{"compound": "C₄H₅NO₄Se", "space_group": "P-1", "system": "under uniaxial strain of +2.4% in the [010] direction", "method": "MACE-MPA-0+D3(BJ) (machine-learned potential)", "remark": "doubtful: a label or description may not fit the structure that was computed", "elastic strain energy [meV atom⁻¹]": 0.272, "σ_uniaxial (tensile > 0) [GPa]": 0.197}
{"compound": "CsCuAs (cesium copper arsenide)", "space_group": "C2/m", "system": "-1.5% (100) biaxial strain", "method": "PBEsol", "remark": "doubtful: the k-mesh, or the interpolation on it, may be too coarse", "elastic strain energy [meV atom⁻¹]": 2.690, "avg. in-plane stress (+ = tension) [GPa]": -0.870}
{"compound": "Hf₂SnSSe₅", "space_group": "P3m1", "system": "-1% (0001) biaxial strain", "method": "PET-OMAD-S+D3(BJ) (machine-learned potential)", "elastic strain energy [meV atom⁻¹]": 1.970, "avg. in-plane stress (+ = tension) [GPa]": -1.413}
{"compound": "Ga₃NAs₂", "space_group": "I-4m2", "system": "+1.6% (001) biaxial strain", "method": "PBEsol", "elastic strain energy [meV atom⁻¹]": 4.072, "avg. in-plane stress (+ = tension) [GPa]": 2.207}
{"compound": "Sr2VGeO6", "space_group": "Fm-3m", "system": "+1.5% shear strain between [001] and [110]", "method": "r2SCAN", "remark": "doubtful", "elastic strain energy [meV atom⁻¹]": 1.139, "shearing stress (τ) [GPa]": 2.169}
{"compound": "KLaSn₂O₆ (potassium lanthanum tin oxide)", "space_group": "P4/mmm", "system": "under uniaxial strain of +2.4% in the [100] direction", "method": "SCAN", "elastic strain energy [meV atom⁻¹]": 5.835, "σ_uniaxial (tensile > 0) [GPa]": 5.880}
{"compound": "TiTeSe₂", "space_group": "Pm", "system": "under uniaxial strain of +1.2% in the [100] direction", "method": "r²SCAN+D3(BJ)", "elastic strain energy [meV atom⁻¹]": 1.033, "σ_uniaxial (tensile > 0) [GPa]": 1.293}
{"compound": "FePd₂Se₂ (iron palladium selenide)", "space_group": "Ibam", "system": "under uniaxial strain of -2.4% in the [010] direction", "method": "r2SCAN", "remark": "doubtful", "elastic strain energy [meV atom⁻¹]": 1.893, "σ_uniaxial (tensile > 0) [GPa]": -1.502}
{"compound": "In₆S₇ (indium sulfide)", "space_group": "P2₁/m", "system": "-2.25% equibiaxial strain in (010), other strain components zero", "method": "PBEsol", "elastic strain energy [meV atom⁻¹]": 8.581, "avg. in-plane stress (+ = tension) [GPa]": -2.709}
{"compound": "MgHfN₂ (magnesium hafnium nitride)", "space_group": "P3m1", "system": "-0.5% (11-20) biaxial strain", "method": "PBEsol", "elastic strain energy [meV atom⁻¹]": 0.728, "avg. in-plane stress (+ = tension) [GPa]": -1.910}
{"compound": "MnCo₂InN (manganese cobalt indium nitride)", "space_group": "P4/mmm", "system": "under uniaxial strain of -1.6% in the [001] direction", "method": "MACE-MPA-0 (machine-learned potential)", "elastic strain energy [meV atom⁻¹]": 2.250, "σ_uniaxial (tensile > 0) [GPa]": -3.773}
{"compound": "RhPt8", "space_group": "I4/mmm", "system": "-0.75% uniaxial strain along [001]", "method": "GFN1-xTB (tight binding)", "elastic strain energy [meV atom⁻¹]": 0.051, "σ_uniaxial (tensile > 0) [GPa]": -0.196}